{"formula": "(001)-oriented Ni4YbP2 surface", "sg": "P4_2/mnm, tetragonal", "case": "8.8 Å thick film", "xc": "r²SCAN", "surface energy [J m⁻²]": 1.91}
{"formula": "(010)-oriented Cu4Ag5 surface", "sg": "Fmm2, orthorhombic", "case": "17.6 Å thick film", "xc": "PET-OMat-S (machine-learned potential)", "surface energy [J m⁻²]": 0.91}
{"formula": "(100)-oriented ScY4Sb5 surface", "sg": "I4/m, tetragonal", "case": "14.4 Å thick film", "xc": "HSE", "remark": "doubtful: it includes the strain energy of another functional's geometry", "surface energy [J m⁻²]": 0.80}
{"formula": "Sc2Te3", "sg": "R-3", "case": "(11-20) surface, 10.6 Å film", "xc": "MACE-MPA-0 (machine-learned potential)", "surface energy [J m⁻²]": 0.47}